formula, symmetry, case, functional, remark, ΔE_f [eV/atom]
Ba2O6SnTi, P4/mmm, started as Pmmm, DFT (PBE), -, -2.61
BiGe2SbSe5, R3m, -, optB88-vdW, -, -0.28
SbTaCl8, P2, -, DFT-LDA, -, -1.32
C3Nb4Ta2, C2/m, C2/m order with 50% unlike pairs, r2SCAN meta-GGA, doubtful: it includes the strain energy of another functional's geometry, -0.64
BaCaO6Ti2, Amm2, -, AM05, -, -3.25
B3NP2, Imm2, -, DFT-LDA, doubtful: it includes the strain energy of another functional's geometry, -0.58
ordered Cd0.8Hg0.2Se, I-4m2, -, r2SCAN meta-GGA, -, -0.65
AuBS2, P3m1, -, r2SCAN meta-GGA, -, 0.07
Se3W, P6/mmm, -, r²SCAN+D3(BJ), -, 0.20
MoNbSi6W, Imm2, -, DFT (PBEsol), doubtful: it includes the strain energy of another functional's geometry, -0.54
Zn2SeTe, P3m1, -, r2SCAN meta-GGA, -, -0.67
ordered Li0.5K0.5Br, P4/mmm, -, RPBE+D3, doubtful: it includes the strain energy of another functional's geometry, -1.72
In3PAsBi, Pm, -, DFT-LDA, doubtful: it includes the strain energy of another functional's geometry, -0.04
Al3As3In2P2, Imm2, -, DFT (PBEsol), -, -0.35
ordered In0.5Ga0.5S, P63mc, -, r²SCAN+D3(BJ), -, -0.75
Se5Ta2, C2/m, -, RPBE, doubtful: it relaxed to a cell whose proportions differ from the given one's by over 8%, -0.43
ordered Sn0.5Ge0.5Te, Cm, -, DFT (PBEsol), -, -0.18
ordered ZnS0.8Se0.2, R3m, -, PBE+D3(BJ), doubtful: it includes the strain energy of another functional's geometry, -0.80
Fe15Mn2Sm2, R-3m, -, DFT (PBE), -, 0.04
ordered Ta0.2Nb0.8As, C2/m, -, optB88-vdW, -, -0.25
D03 Fe3Ga, -, -, DFT-LDA, doubtful: it includes the strain energy of another functional's geometry, -0.08
FeCo2Ni, P3m1, -, DFT (PBE), -, 0.02
AsKZn, P63/mmc, -, DFT (PBEsol), -, -0.44
NbO4Ti, I-4m2, -, SevenNet-0 (machine-learned potential), -, -2.76